Simulation summary

Cd2Zn2SSe3 (Amm2), Ga substituting for Cd, 1 in 8 by PET-OMAD-S (machine-learned potential) → substitution energy E_sub 0.35 eV
Al₄Ni₃Ru₂Ti (P4mm, No. 99), (110)-oriented surface, 6.3 Å film by SevenNet-l3i5 (machine-learned potential) → surface formation energy 1.81 J/m^2
FeLaO₆Sr₂ (Fm3̄m, No. 225) by PBEsol (remark: not the ground state) → C11 265.1 GPa, C12 77.34 GPa, maximum local spin moment 2.408 μ_B
La₄Se₅Y (I4/mmm, No. 139) by mBEEF → DOS within ~0.4 eV of EF 0.605 states/eV per atom
Cl₃CsPd (Ibam, No. 72) by r²SCAN → ΔEf -1.36 eV atom⁻¹
tetragonal perovskite O₃PbTi, Ge_O (1-fold site), 1 in 18 by MGGAC → total spin moment per cell 2.002 μ_B, maximum local spin moment 0.548 μ_B
AgAl5 (P-3m1), (10-10) surface, 9.9 Å film by r2SCAN+SOC → DOS within ~0.2 eV of EF 0.354 states/eV per atom
CHf₂In₂Ti₄ (I4/mmm, No. 139), Hfᵢ×, 36-atom cell by BEEF-vdW → DOS within ~0.4 eV of EF 0.940 states/eV per atom
PuRh₃ (Pm3̄m, No. 221), Ni_Rh, 1 in 24 by PBEsol → unit cell dimension a 3.964 Å, ⟨d⟩ from the doped site to its 12 NNs 2.774 Å, relative variation of the volume per atom 2.222 %
Li₂O (Fm3̄m, No. 225), Sc_Li, 1 in 32 by PBEsol+SOC → total spin moment per cell 1.998 μ_B, maximum local spin moment 0.584 μ_B, magnitude of the largest atomic orbital magnetic moment 0.002 μ_B
Cu₂GeS₂Se₂Zn (Fmm2, No. 42), V_Ge×, 32-atom cell, from the pure elements by r2SCAN+rVV10 → formation energy 2.71 eV
PdZn₅ (Cmmm, No. 65), (010)-oriented surface, 11.5 Å film by PBEsol (remark: doubtful) → DOS within ~0.2 eV of EF 0.265 states/eV per atom
ordered LaSe₁.₅S₀.₅ (Imm2, No. 44) by MACE-MPA-0+D3(BJ) (machine-learned potential) → ΔEf -1.77 eV atom⁻¹
BaLaTe₂ (P4/mmm, No. 123), Se_Te (next to 4 Ba and 2 La), 1 in 16 by HSE06 → substitution energy E_sub -0.55 eV
In2Ga2AsSb3 (Pm), Te substituting for Sb (site 3 of 3), 1 in 12 by PBEsol → substitution energy E_sub -0.02 eV
Co3Ni (I4/mmm) by PBEsol (remark: without LO-TO splitting) → highest-frequency Γ mode without LO–TO splitting 265 cm⁻¹
ordered InP₀.₇₅As₀.₂₅ (R3m, No. 160) by MACE-MPA-0+D3(BJ) (machine-learned potential) → cell volume per atom 26.6 Å³/atom
MgScZr (I4mm, No. 107), (110)-oriented surface, 11.3 Å film by r²SCAN → electron work function 3.48 eV
TiVMn2S8 (P-1) by HSE06 → net magnetization 0.58 μB/atom
C₇Ta₄Zr₃ (C2/m, No. 12) by r²SCAN → DOS within ~0.4 eV of EF 0.253 states/eV per atom
La₂NiSn₄ (Amm2, No. 38), (010)-oriented surface, 9.0 Å film by HSE06 (remark: doubtful: it includes the strain energy of another functional's geometry) → surface formation energy 1.11 J/m^2
GaTi₃, slab cut parallel to the (111) plane, about 9 Å thick, with Zn for the outermost Ga by r²SCAN → DOS within ~0.2 eV of EF 0.936 states/eV per atom, DOS spin polarization near EF 13.07 %, maximum local spin moment 0.553 μ_B
Ni₂Sc₂Zr₃ (C2/m, No. 12), (110)-oriented surface, 9.3 Å film by r²SCAN → mean nearest-neighbour distance 2.532 Å, film thickness measured between the outermost atomic centers 8.209 Å, minimum distance between any two atoms 2.460 Å
Ti4GeC2P (P-6m2), neutral P-on-Ge antisite, 32-atom cell, from the pure elements by r2SCAN+D3(BJ) → formation energy -0.42 eV
WTlO4 (Cmmm) by AM05 → DOS within ~0.4 eV of EF 0.280 states/eV per atom
Fe₅NiPdPt₃ (P4mm, No. 99), (110)-oriented surface, 7.5 Å film by HSE06 (remark: doubtful) → electron work function 4.66 eV
C-type O₃Y₂, Gd_Y (site 2 of 2), 1 in 16 by HSE06 → calculated largest spacing between adjacent energy levels near the Fermi level 5.615 eV, calculated energy gap between occupied and unoccupied states 5.615 eV, total spin moment per cell 7 μ_B, maximum local spin moment 6.927 μ_B [expt.: undoped O3Y2 (Ia-3): band gap = 5.6 eV (approximate)]
AuK₅P₂ (R3̄m, No. 166), (112̄0)-oriented surface, 11.1 Å film by PBEsol → VBM depth below vacuum 2.28 eV
AlC₂PV₄ (P6̄m2, No. 187), Si_C, 1 in 8 by r²SCAN → DOS within ~0.4 eV of EF 0.507 states/eV per atom
MgTe₃Zn₂ (I4̄m2, No. 119), (100)-oriented surface, 4.4 Å film by PBEsol → VBM depth below vacuum 5.51 eV
UAs (Pm-3m), (110) surface, 9.8 Å film by HSEsol → calculated E_gap 0.00 eV [expt.: bulk UAs (Fm-3m): band gap = 0 eV (a metal, no gap)]
AlGe₄Hf₂ (P4̄m2, No. 115), W_Hf, 1 in 8 by TM → DOS within ~0.4 eV of EF 0.285 states/eV per atom